{"formula": "antiparallel HfSe2/GaSe heterobilayer with AbbA BaC stacking (HfSe2 on top)", "case": "stacking listed bottom to top, anions in uppercase, layers strained to a common in-plane lattice constant", "xc": "rev-vdW-DF2", "remark": "not checked against measurements; sensitive to the choice of valence shells", "distance from the top atomic plane of the lower layer to the bottom atomic plane of the upper layer [Å]": 3.219}
{"formula": "antiparallel bilayer PtS2 with AbC AcB stacking", "case": "with -4% biaxial strain applied, stacking notation starts at the bottom, capitals mark anions", "xc": "rev-vdW-DF2", "remark": "not checked against measurements; sensitive to the choice of valence shells", "distance from the top atomic plane of the lower layer to the bottom atomic plane of the upper layer [Å]": 2.928}
{"formula": "bilayer of MoSSe (S-Mo-Se from the bottom) in AbA BcB stacking", "case": "site letters run upward through the stack, cations lowercase and anions uppercase", "xc": "rev-vdW-DF2", "remark": "not checked against measurements; sensitive to the choice of valence shells", "distance from the top atomic plane of the lower layer to the bottom atomic plane of the upper layer [Å]": 3.060}
{"formula": "Janus H-WSTe monolayer (S-W-Te, Te facing up) on a single WSe2 layer in AbA BaB registry", "case": "stacking listed bottom to top, anions in uppercase, layers strained to a common in-plane lattice constant", "xc": "rev-vdW-DF2", "remark": "not checked against measurements; sensitive to the choice of valence shells", "distance from the top atomic plane of the lower layer to the bottom atomic plane of the upper layer [Å]": 3.100}
{"formula": "a parallel bilayer of H-MoTe2 in AbA BcB stacking", "case": "under a vertical pressure of 4 GPa, sites lettered from the bottom, anions in capitals", "xc": "r2SCAN+rVV10", "remark": "not checked against measurements", "distance from the top atomic plane of the lower layer to the bottom atomic plane of the upper layer [Å]": 3.136, "change in electrostatic potential from the bottom vacuum to the top vacuum [mV]": -102.6, "interlayer shear mode of rigid layers [cm⁻¹]": 23.8, "interlayer breathing mode of rigid layers [cm⁻¹]": 38.7, "splitting between the two highest valence bands at K [meV]": 125, "ΔV (electrostatic potential averaged over atomic sites, top layer − bottom layer) [mV]": -97.4}
{"formula": "a bilayer of MoSSe (Se-Mo-S from the bottom) on WSe2 in AbA BcB stacking", "case": "sites lettered from the bottom, anions in capitals, strained to a common lattice", "xc": "r2SCAN+rVV10", "remark": "not checked against measurements", "distance from the top atomic plane of the lower layer to the bottom atomic plane of the upper layer [Å]": 3.296, "change in electrostatic potential from the bottom vacuum to the top vacuum [mV]": -803.5, "interlayer shear mode of rigid layers [cm⁻¹]": 15.7, "interlayer breathing mode of rigid layers [cm⁻¹]": 27.9, "interlayer charge transfer (electrons moved from the lower to the upper layer) [×10¹² cm⁻²]": 2.15}
{"formula": "an antiparallel bilayer of PtSe2 on SnS2 in AbC AcB stacking", "case": "sites lettered from the bottom, anions in capitals, strained to a common lattice", "xc": "rev-vdW-DF2", "remark": "not checked against measurements; sensitive to the choice of valence shells", "distance from the top atomic plane of the lower layer to the bottom atomic plane of the upper layer [Å]": 2.931}
{"formula": "antiparallel bilayer PtSe2 with AbC AcB stacking", "case": "with +4% biaxial strain applied, stacking notation starts at the bottom, capitals mark anions", "xc": "r2SCAN+rVV10", "remark": "not checked against measurements", "distance from the top atomic plane of the lower layer to the bottom atomic plane of the upper layer [Å]": 2.830, "change in electrostatic potential from the bottom vacuum to the top vacuum [mV]": 82.6, "interlayer shear mode of rigid layers [cm⁻¹]": 17.5, "interlayer breathing mode of rigid layers [cm⁻¹]": 28.0, "ΔV (electrostatic potential averaged over atomic sites, top layer − bottom layer) [mV]": 71.1, "interlayer charge transfer (electrons moved from the lower to the upper layer) [×10¹² cm⁻²]": -3.25}